Simulation summary

Compound, Space group, Method, Hydrostatic bulk modulus [GPa]
cubic LuAuSn, F-43m, "r2SCAN, under hydrostatic pressure", 95
orthorhombic CoO(OH), Pmn2₁, "r2SCAN, under hydrostatic pressure", 228
CsEu2Br4Cl, I4/mcm, "r2SCAN+rVV10, under hydrostatic pressure", 19
orthorhombic MgSiN2, Pna21, "r2SCAN, under hydrostatic pressure", 186